DFT results

Within r²SCAN, the C3Hf2Mo2(110) surface (space group C2/m, monoclinic) (9.0 Å slab) is found to have an average nearest-neighbor distance ⟨d_NN⟩ of 2.109 angstrom, a geometric slab thickness excluding atomic radii of 8.108 angstrom and a minimum atomic pair distance r_min of 2.023 angstrom. Within HSE06+D3, a two-dimensional (2D) nanosheet of ordered GaTe0.5Se0.5 (space group P63mc, hexagonal) (1-layer) is found to have an average nearest-neighbor distance ⟨d_NN⟩ of 2.509 angstrom, a vertical distance between the top and bottom atoms of 4.859 angstrom and a lattice parameter a of 3.923 angstrom. the La3RuSn(010) surface (space group P21/m, monoclinic) (3.6 Å slab) was studied in PBEsol, where its average nearest-neighbor distance ⟨d_NN⟩ equals 2.592 angstrom, its geometric slab thickness excluding atomic radii equals 3.240 angstrom and its minimum atomic pair distance r_min equals 2.522 angstrom. Within r²SCAN, the CMn2Zn(10-10) surface (space group P63/mmc, hexagonal) (7.3 Å slab) is found to have an average nearest-neighbor distance ⟨d_NN⟩ of 2.121 angstrom, a geometric slab thickness excluding atomic radii of 6.466 angstrom and a minimum atomic pair distance r_min of 1.955 angstrom.